Simulation summary

Within vdW-DF-cx, a gallium dopant on an aluminum site (Ga(Al)) in TiRuRhAl in F4̄3m, cubic (substitution level 1/8) (remark: doubtful: it includes the strain energy of another functional's geometry) is found to have a substitution energy of 0.50 eV.

The (100) surface of Y2RhSn in P21/m (5.8 Å film) was studied in LDA, where its DOS near EF (about ±0.2 eV) equals 0.902 states/eV per atom.

FrRb₃Se₂ in P4̄m2, tetragonal was studied in r2SCAN, where its a-axis length equals 5.804 angstrom and its c equals 8.207 angstrom.

Within BEEF-vdW, a silicon dopant on a germanium site (Si(Ge)) (5-fold site) in Ca₂Ir₄ZnGe₃ in C222, orthorhombic (substitution level 1/9) (remark: doubtful: it includes the strain energy of another functional's geometry) is found to have a substitution energy of -0.84 eV.

ZrTaNb₂ in P4/mmm, tetragonal was studied in optB88-vdW, where its DOS near EF (about ±0.4 eV) equals 1.518 states/eV per atom, its G_VRH equals 28.17 GPa, its VRH-averaged elastic modulus E equals 79.44 GPa, its single-crystal elastic constant C11 equals 205.1 GPa, its single-crystal elastic constant C12 equals 125.0 GPa and its single-crystal elastic constant C13 equals 118.7 GPa.

The (110) face of ZrAuIn in F4̄3m, cubic (15.9-Å-thick slab) was studied in r2SCAN+SOC (remark: doubtful: it includes the strain energy of another functional's geometry), where its surface energy σ equals 1.80 J m-2.

Within HISS, the (100) face of V₅Al₃ in I4/mmm, tetragonal (5.5-Å-thick slab) is found to have a calculated electronic band gap of 0.00 eV.

The (112̄0) face of rh-indium oxide (11.0-Å-thick slab) was studied in r2SCAN, where its calculated electronic band gap equals 1.06 eV. When bulk In2O3 (corundum type, R-3c) is measured, the band gap is 3.0 eV (approximate).